Calculations on Ga10SbP9 in Cm with r2SCAN+rVV10 yield a B_0 of 85 GPa. With r²SCAN, we obtain for PdAu in I41/amd a B_0 of 169 GPa. With r2SCAN+U+rVV10, we obtain for CsMoReO7 in Cmc21 a B_0 of 40 GPa. Calculations on Sc2Zr3Si3 in P63/mcm with r²SCAN yield a B_0 of 119 GPa. With r²SCAN, we obtain for Mg4NiO5 in Fdd2 a B_0 of 160 GPa. With r²SCAN, we obtain for MnCo6Ir2 in P-31m a B_0 of 211 GPa. With r2SCAN+rVV10, we obtain for InSb3Se6 in P21/m a B_0 of 27 GPa. Calculations on CaGa2O4 (calcium gallate) in Fd-3m with r²SCAN yield a B_0 of 165 GPa. Calculations on Ac2MgHfSe6 in P21/c with r2SCAN+rVV10 yield a B_0 of 65 GPa. Calculations on Ba3Ir2O9 in R-3c with r2SCAN+rVV10 yield a B_0 of 87 GPa. With r²SCAN, we obtain for WAlGe in Fdd2 a B_0 of 189 GPa. Calculations on CsLiMg3(BF4)8 in P-1 with r²SCAN yield a B_0 of 5 GPa. With GGA-PBEsol, we obtain for MgPt3In5Te in Fmm2 a B_0 of 98 GPa. With r2SCAN+rVV10, we obtain for zincblende cadmium sulfide a B_0 of 63 GPa. Experimentally, CdS (P63mc) has a bulk modulus of 64.3 GPa. With r²SCAN, we obtain for KHf4Ta2N9 in C2/m a B_0 of 81 GPa. With r2SCAN+U, we obtain for Cu7HgW8O32 in C2 a B_0 of 140 GPa. With r2SCAN+rVV10, we obtain for In2SnTe in I-42d a B_0 of 39 GPa. Calculations on BaZrOs3PtAl3 in Pmmn with r²SCAN yield a B_0 of 57 GPa. With r²SCAN, we obtain for LaAgSe in Pnma a B_0 of 47 GPa. With r²SCAN, we obtain for Ba6Ge5N2 in Pmmn a B_0 of 39 GPa. With r²SCAN, we obtain for Li2TaO3 in Immm a B_0 of 157 GPa. With r²SCAN, we obtain for Al2O3 in C2/c a B_0 of 195 GPa. In experiments on Al2O3 (R-3c), the bulk modulus is 250 GPa (ceramic, 293 K, 99.8% Al2O3, 0.2% MgO, 96% dense). Calculations on BaSrO2 in P4/mmm with r²SCAN yield a B_0 of 83 GPa. Calculations on Mg11Zn4VSe16 in I4/mmm with r²SCAN yield a B_0 of 71 GPa. With r²SCAN, we obtain for Co3GeAs2 in Pnma a B_0 of 174 GPa. Calculations on ZrPbB in R-3m with GGA-PBEsol yield a B_0 of 85 GPa. Calculations on Rb3BaIO6 in R-3c with r²SCAN yield a B_0 of 33 GPa. Calculations on CuCr2O6(OH)2 in P21/c with r2SCAN+U+rVV10 yield a B_0 of 27 GPa. Calculations on KTi4GeO2Te2 in P4/mmm with r²SCAN yield a B_0 of 70 GPa. With r2SCAN+U, we obtain for Ni4PtO6 in Fddd a B_0 of 171 GPa. With r²SCAN, we obtain for Ba2In2Ta2O9 in P-3m1 a B_0 of 168 GPa. With r2SCAN+rVV10, we obtain for MgBeTe2 in Pmc21 a B_0 of 48 GPa.